According to r²SCAN, BiNb2O6 in C2/m has a maximum local magnetic moment of 0.19 μ_B, a saturation magnetization of 0.00 T, an absolute spin polarisation at the Fermi level of 0.00 % and an energy by which FM order is favored over the best competing order of -7 meV per magnetic atom.